Simulation summary

At the r2SCAN on r2SCAN+rVV10 geometries level, an unsupported 6-cation-layer (111) slab cleaved from ferroelectric o-ZrO2 (Pca21) (polar axis c, 1×2 cell, with 2 × (OH⁻ added on the positive face and H⁺ added on the negative face), doped with 2 La for Zr and 1 O vacancy per 92 Å² cell, dopants in the outermost cation layer at the polarization's negative face) (remark: not checked against measurements; includes a lasting rearrangement of the host) shows a ΔE_sol(La) (hex. La2O3 in, monoclinic ZrO2 out) of -0.986 eV per La.